First-principles data

ordered Ga0.75Al0.25P (space group P-43m), hydrogen atom occupying a phosphorus lattice site (HP), an ordered alloy by HSE06 -> distance between H and its nearest neighbor Al in the +2 charge state 1.67 Å, displacement of H from the lattice site in charge state +2 0.58 Å, distance between H and its nearest neighbor Ga in the 0 charge state 1.80 Å, displacement of H from the lattice site in charge state 0 1.23 Å, distance between H and its nearest neighbor Ga in the -1 charge state 1.63 Å, displacement of H from the lattice site in charge state -1 1.18 Å